Simulation summary

cubic HgTe (110) surface in F$\bar{4}$3m, d$_{slab}$ = 11.8 Å / HSE06 hybrid DFT / calculated band gap 0.89 eV [measured: bulk HgTe (zincblende, F-43m): band gap = 0.0 eV (298 K, zero-gap, direct)]
In4Se3S in P3m1, neutral Se vacancy (site 3 of 3), 32-atom cell, from the pure elements / MACE-MPA-0+D3(BJ) (machine-learned potential) / formation energy 2.47 eV
Ni2GeSi in Pmn21, (010) surface, 5.3 Å film / GGA-PBEsol / mean distance to the nearest neighbour 2.321 Å / distance between the film's outermost nuclei 4.475 Å / shortest distance between two atoms 2.267 Å
hexagonal Cd$_{2}$Mn$_{3}$O$_{8}$ in P6$_{3}$mc, nitrogen incorporated on the oxygen sublattice (next to 3 Mn), 1/16 substitution / GGA-PBE / substitution energy 3.49 eV